{"formula": "gaseous ZrOI2", "case": "name: diiodooxozirconium", "xc": "CCSD(T)//ωB97X-D3(BJ)", "remark": "not checked against measurements", "vertical ionization energy [eV]": 9.84, "ionization energy (adiabatic) [eV]": 9.25, "EA_adiab [eV]": 2.30}
{"formula": "gaseous LiCp", "case": "name: (cyclopentadienyl)lithium", "xc": "B2GP-PLYP-D3(BJ)//ωB97X-D3(BJ)", "remark": "not checked against measurements", "vertical ionization energy [eV]": 8.06, "ionization energy (adiabatic) [eV]": 7.63}
{"formula": "gaseous AlEt2", "case": "name: diethylaluminium", "xc": "r2SCAN-D4//ωB97X-D3(BJ)", "remark": "not checked against measurements", "vertical ionization energy [eV]": 6.90, "EA_vert [eV]": 0.55, "EA_adiab [eV]": 0.84, "vertical electron detachment energy of the anion [eV]": 1.04}
{"formula": "gaseous As(OMe)3", "case": "name: trimethoxyarsine", "xc": "r2SCAN-D4//ωB97X-D3(BJ)", "remark": "not checked against measurements", "vertical ionization energy [eV]": 9.16, "ionization energy (adiabatic) [eV]": 8.68}
{"formula": "gaseous MnO(OH)", "case": "name: hydroxooxomanganese", "xc": "PBE0-D3(BJ)//ωB97X-D3(BJ)", "remark": "not checked against measurements", "vertical ionization energy [eV]": 9.76, "ionization energy (adiabatic) [eV]": 9.39, "EA_vert [eV]": 1.74, "EA_adiab [eV]": 1.90, "vertical electron detachment energy of the anion [eV]": 2.08}
{"formula": "gaseous RhCl(PF3)", "case": "name: chloro(trifluorophosphine)rhodium", "xc": "B2GP-PLYP-D3(BJ)//ωB97X-D3(BJ)", "remark": "not checked against measurements; a ground state's spin is unsure", "vertical ionization energy [eV]": 9.77, "ionization energy (adiabatic) [eV]": 8.72, "EA_vert [eV]": 2.94, "EA_adiab [eV]": 3.29}
{"formula": "gaseous RuH2Cl", "case": "name: chlorodihydridoruthenium", "xc": "r2SCAN-D4//ωB97X-D3(BJ)", "remark": "not checked against measurements; a species has a lower, rearranged form", "vertical ionization energy [eV]": 8.59, "EA_vert [eV]": 1.34, "EA_adiab [eV]": 2.28}
{"formula": "gaseous GeOI2", "case": "name: diiodooxogermanium", "xc": "B2GP-PLYP-D3(BJ)//ωB97X-D3(BJ)", "vertical ionization energy [eV]": 10.04}